Computed values

PET-MAD-S 1.6 (machine-learned potential) gives CsCl-type MgRh (space group Pm-3m) an E$_{form}$ of -0.5 eV per atom.